First-principles data

BiTeCl (P63mc, no. 186), 2D sheet, thickness of 3 layers by SevenNet-0+D3(BJ) (machine-learned potential) => cleaving energy 0.26 J m⁻²
ordered Sn0.5Ge0.5 (P21/m, no. 11), neutral germanium vacancy (VGe) (next to 4 Sn), in the tin-rich limit, using a cell of 24 atoms by PBE+D3 (remark: doubtful: it includes the strain energy of another functional's geometry) => defect formation enthalpy ΔHf 1.35 eV